Calculated properties

monoclinic Mo2Y5O12 [C2/m] | DFT (r2SCAN) | K_0 171 GPa
DyTm3O6 [Ia-3] | r²SCAN, harmonic | minimum optical phonon frequency at q = 0 (r2SCAN, imaginary given as negative) 81 cm^-1 | largest vibrational wavenumber at the Brillouin-zone centre (r2SCAN, LO shift omitted) 611 cm^-1 | r2SCAN frequency of the softest cell-doubling mode (imaginary shown as negative) 55 cm^-1 | frequency of the most unstable phonon mode from r2SCAN (negative, or 0 if all modes are stable) 0 cm^-1 | r²SCAN maximum phonon frequency ω_max 622 cm^-1 | phonon DOS centroid (r2SCAN) 313 cm^-1
monoclinic TcCu7Bi7CaO8Se8 [Pm] | DFT (r2SCAN) | largest site-resolved magnetic moment 2.82 μB | saturation magnetization 0.00 T | magnetic energy difference ΔE = E_other − E_FM (lowest-energy other order) -44 meV per magnetic atom
rhombohedral Sc5Ti2B8C2H2 [R3m] | DFT (r2SCAN) | mean atomic volume 9.9 Å3/atom
monoclinic FeKSiO4 [Cc] | r²SCAN+U | formation energy from the elements -2.43 eV/atom
tetragonal SmCa4AsS4 [I4/m] | DFT (r2SCAN) | formation energy from the elements -2.28 eV/atom
orthorhombic scandium digermanide [Cmcm] | DFT (LDA) | K_0 96 GPa
trigonal Ti6MgC3O6 [P-31m] | DFT (r2SCAN) | modulus of rigidity (G) 104 GPa | modulus of elasticity in tension 253 GPa
tetragonal Ti3Sc2C2N3 (001) surface [I4/mmm], slab: large | DFT (r2SCAN) | r²SCAN adsorption energy of H 0.06 eV
Fr2O [Pnma] | hybrid DFT (HSE06) | calculated lowest direct bandgap 1.88 eV | calculated E_g^SOC 1.79 eV
orthorhombic ZnNdCsTe3 [Cmcm] | DFT (r2SCAN) | K_0 19 GPa
trigonal Cd7PbCl12F6 [P312] | DFT (r2SCAN) | total magnetic moment per atom 0.00 μB per atom
cubic Ga3Na3As4O12 [I-43d] | DFT (r2SCAN) | K_0 51 GPa
V3Pt4 [Amm2] | DFT (r2SCAN) | mean atomic volume 14.5 Å3/atom
orthorhombic Al4Zr6N3 [Cmcm], neutral Al-site vacancy (V_Al) | DFT (LDA) | vacancy-induced change in total magnetic moment 0.00 μB
YPaAs3 [P4/nmm] | DFT (r2SCAN) | total magnetic moment per atom 0.00 μB per atom